Relaxed structures from a DFT study of these cases:
- a 2-atom Ta cluster on Ru(0001), with a quarter layer of O in hcp hollows (2×2)
- a single Ta adatom on Ru(0001), with a quarter layer of O in hcp hollows (2×2)
- a 3-atom Ta cluster on Ru(0001), with a quarter layer of O in hcp hollows (2×2)

They can include metastable forms and reference structures, such as a clean host or a free molecule. Learned potentials proposed many of the starting structures, and made any amorphous part.

A slab (O4Ru64Ta), relaxed in r2SCAN+rVV10 with the first 32 atoms held:
69
Lattice="10.788 0 0 -5.394 9.3427 0 0 0 26" pbc="T T F"
Ru -0.004 1.56 2
Ru 2.693 1.56 2
Ru 5.39 1.56 2
Ru 8.087 1.56 2
Ru -1.353 3.896 2
Ru 1.344 3.896 2
Ru 4.041 3.896 2
Ru 6.738 3.896 2
Ru -2.701 6.231 2
Ru -0.004 6.231 2
Ru 2.693 6.231 2
Ru 5.39 6.231 2
Ru -4.05 8.567 2
Ru -1.353 8.567 2
Ru 1.344 8.567 2
Ru 4.041 8.567 2
Ru 1.344 0.781 4.126
Ru 4.041 0.781 4.126
Ru 6.738 0.781 4.126
Ru 9.435 0.781 4.126
Ru -0.004 3.117 4.126
Ru 2.693 3.117 4.126
Ru 5.39 3.117 4.126
Ru 8.087 3.117 4.126
Ru -1.353 5.453 4.126
Ru 1.344 5.453 4.126
Ru 4.041 5.453 4.126
Ru 6.738 5.453 4.126
Ru -2.701 7.788 4.126
Ru -0.004 7.788 4.126
Ru 2.693 7.788 4.126
Ru 5.39 7.788 4.126
Ru 0.001 1.561 6.208
Ru 5.382 1.558 6.215
Ru 6.72 3.879 6.208
Ru -2.694 6.242 6.244
Ru -0.003 6.224 6.243
Ru 2.694 6.232 6.248
Ru 5.387 6.229 6.236
Ru -1.352 8.583 6.249
Ru 4.035 8.578 6.247
Ru 2.692 1.543 6.27
Ru 8.092 1.541 6.286
Ru -1.337 3.901 6.264
Ru 1.326 3.899 6.255
Ru 4.068 3.904 6.264
Ru -4.048 8.573 6.274
Ru 1.35 8.569 6.274
Ru 2.694 3.171 8.28
Ru 8.087 3.172 8.281
Ru -1.323 5.411 8.308
Ru 1.338 5.444 8.303
Ru 4.041 5.411 8.306
Ru 6.738 5.405 8.326
Ru 0.011 7.742 8.286
Ru 2.678 7.835 8.306
Ru 5.344 7.764 8.346
Ru 6.822 0.737 8.369
Ru 9.352 0.747 8.365
Ru 1.427 0.771 8.361
Ru 3.968 0.765 8.36
Ru -0.007 3.22 8.367
Ru 5.384 3.209 8.364
Ru -2.651 7.842 8.378
O 0.001 1.573 9.477
O 5.401 1.562 9.485
Ta 6.762 6.647 10.466
O -2.562 7.711 10.493
O 5.292 7.701 10.457

A slab (O4Ru64Ta), relaxed in r2SCAN+rVV10 with the first 32 atoms held:
69
Lattice="10.788 0 0 -5.394 9.3427 0 0 0 26" pbc="T T F"
Ru -0.004 1.56 2
Ru 2.693 1.56 2
Ru 5.39 1.56 2
Ru 8.087 1.56 2
Ru -1.353 3.896 2
Ru 1.344 3.896 2
Ru 4.041 3.896 2
Ru 6.738 3.896 2
Ru -2.701 6.231 2
Ru -0.004 6.231 2
Ru 2.693 6.231 2
Ru 5.39 6.231 2
Ru -4.05 8.567 2
Ru -1.353 8.567 2
Ru 1.344 8.567 2
Ru 4.041 8.567 2
Ru 1.344 0.781 4.126
Ru 4.041 0.781 4.126
Ru 6.738 0.781 4.126
Ru 9.435 0.781 4.126
Ru -0.004 3.117 4.126
Ru 2.693 3.117 4.126
Ru 5.39 3.117 4.126
Ru 8.087 3.117 4.126
Ru -1.353 5.453 4.126
Ru 1.344 5.453 4.126
Ru 4.041 5.453 4.126
Ru 6.738 5.453 4.126
Ru -2.701 7.788 4.126
Ru -0.004 7.788 4.126
Ru 2.693 7.788 4.126
Ru 5.39 7.788 4.126
Ru 5.396 1.556 6.222
Ru -2.704 6.233 6.201
Ru 5.389 6.218 6.231
Ru -4.039 8.574 6.231
Ru 4.035 8.571 6.242
Ru 8.078 1.54 6.262
Ru -0.012 1.557 6.256
Ru 2.701 1.561 6.259
Ru -1.346 3.913 6.253
Ru 1.332 3.903 6.254
Ru 4.045 3.888 6.259
Ru 6.73 3.906 6.287
Ru -0.017 6.216 6.253
Ru 2.692 6.239 6.257
Ru -1.366 8.569 6.287
Ru 1.357 8.585 6.262
Ru 1.39 0.761 8.303
Ru -0.004 3.147 8.296
Ru 2.645 3.144 8.287
Ru 8.113 3.113 8.282
Ru 1.319 5.437 8.296
Ru 4.082 5.423 8.303
Ru 0.012 7.768 8.282
Ru 5.42 7.771 8.321
Ru 3.954 0.736 8.371
Ru 6.758 0.77 8.35
Ru 9.422 0.865 8.368
Ru 5.386 3.215 8.371
Ru -1.271 5.405 8.364
Ru 6.653 5.421 8.381
Ru 2.614 7.758 8.368
Ru -2.716 7.878 8.381
O 5.359 1.577 9.5
O -2.68 6.219 9.495
Ta 4.235 8.455 10.407
O 9.488 0.924 10.472
O 2.595 7.671 10.472

A slab (O4Ru64Ta), relaxed in RPBE with the first 32 atoms held:
69
Lattice="10.788 0 0 -5.394 9.3427 0 0 0 26" pbc="T T F"
Ru -0.004 1.56 2
Ru 2.693 1.56 2
Ru 5.39 1.56 2
Ru 8.087 1.56 2
Ru -1.353 3.896 2
Ru 1.344 3.896 2
Ru 4.041 3.896 2
Ru 6.738 3.896 2
Ru -2.701 6.231 2
Ru -0.004 6.231 2
Ru 2.693 6.231 2
Ru 5.39 6.231 2
Ru -4.05 8.567 2
Ru -1.353 8.567 2
Ru 1.344 8.567 2
Ru 4.041 8.567 2
Ru 1.344 0.781 4.126
Ru 4.041 0.781 4.126
Ru 6.738 0.781 4.126
Ru 9.435 0.781 4.126
Ru -0.004 3.117 4.126
Ru 2.693 3.117 4.126
Ru 5.39 3.117 4.126
Ru 8.087 3.117 4.126
Ru -1.353 5.453 4.126
Ru 1.344 5.453 4.126
Ru 4.041 5.453 4.126
Ru 6.738 5.453 4.126
Ru -2.701 7.788 4.126
Ru -0.004 7.788 4.126
Ru 2.693 7.788 4.126
Ru 5.39 7.788 4.126
Ru 0 1.559 6.249
Ru 2.691 1.542 6.324
Ru 8.091 1.541 6.339
Ru 5.382 1.558 6.255
Ru -1.339 3.9 6.313
Ru 1.328 3.898 6.304
Ru 4.065 3.902 6.313
Ru 6.723 3.88 6.256
Ru -2.695 6.242 6.293
Ru -0.005 6.226 6.292
Ru 2.694 6.231 6.294
Ru 5.387 6.233 6.287
Ru -4.049 8.572 6.337
Ru -1.354 8.582 6.303
Ru 1.348 8.572 6.329
Ru 4.04 8.578 6.304
Ru 2.693 3.168 8.373
Ru 8.087 3.169 8.373
Ru -1.329 5.416 8.4
Ru 1.343 5.446 8.395
Ru 4.035 5.414 8.396
Ru 6.74 5.41 8.415
Ru 0.011 7.742 8.378
Ru 2.679 7.823 8.397
Ru 6.812 0.745 8.47
Ru 1.418 0.777 8.459
Ru 3.977 0.771 8.458
Ru 9.361 0.756 8.462
Ru -0.007 3.203 8.461
Ru 5.385 3.188 8.46
Ru -2.657 7.831 8.495
Ru 5.35 7.758 8.466
O 0 1.575 9.638
O 5.399 1.558 9.649
Ta 6.762 6.633 10.626
O 5.273 7.68 10.645
O -2.555 7.705 10.68

A slab (O4Ru64Ta), relaxed in PBEsol with the first 32 atoms held:
69
Lattice="10.788 0 0 -5.394 9.3427 0 0 0 26" pbc="T T F"
Ru -0.004 1.56 2
Ru 2.693 1.56 2
Ru 5.39 1.56 2
Ru 8.087 1.56 2
Ru -1.353 3.896 2
Ru 1.344 3.896 2
Ru 4.041 3.896 2
Ru 6.738 3.896 2
Ru -2.701 6.231 2
Ru -0.004 6.231 2
Ru 2.693 6.231 2
Ru 5.39 6.231 2
Ru -4.05 8.567 2
Ru -1.353 8.567 2
Ru 1.344 8.567 2
Ru 4.041 8.567 2
Ru 1.344 0.781 4.126
Ru 4.041 0.781 4.126
Ru 6.738 0.781 4.126
Ru 9.435 0.781 4.126
Ru -0.004 3.117 4.126
Ru 2.693 3.117 4.126
Ru 5.39 3.117 4.126
Ru 8.087 3.117 4.126
Ru -1.353 5.453 4.126
Ru 1.344 5.453 4.126
Ru 4.041 5.453 4.126
Ru 6.738 5.453 4.126
Ru -2.701 7.788 4.126
Ru -0.004 7.788 4.126
Ru 2.693 7.788 4.126
Ru 5.39 7.788 4.126
Ru 0 1.56 6.204
Ru 5.381 1.558 6.209
Ru 1.327 3.898 6.246
Ru 6.722 3.878 6.203
Ru -2.693 6.243 6.238
Ru -0.004 6.225 6.235
Ru 2.694 6.232 6.242
Ru 5.385 6.232 6.229
Ru -1.352 8.582 6.244
Ru 4.037 8.576 6.243
Ru 2.692 1.544 6.261
Ru 8.091 1.542 6.275
Ru -1.339 3.901 6.253
Ru 4.066 3.904 6.252
Ru -4.049 8.572 6.27
Ru 1.348 8.569 6.265
Ru 1.421 0.777 8.345
Ru 3.972 0.769 8.345
Ru 9.356 0.752 8.348
Ru -0.008 3.211 8.348
Ru 2.693 3.172 8.269
Ru 5.383 3.199 8.348
Ru 8.087 3.172 8.271
Ru -1.327 5.413 8.296
Ru 1.341 5.444 8.29
Ru 4.035 5.411 8.293
Ru 6.739 5.407 8.303
Ru 0.013 7.74 8.275
Ru 2.677 7.83 8.293
Ru 5.345 7.761 8.345
Ru 6.815 0.74 8.352
Ru -2.652 7.837 8.37
O -0.001 1.573 9.463
O 5.402 1.56 9.47
Ta 6.764 6.643 10.447
O 5.293 7.7 10.434
O -2.565 7.717 10.465
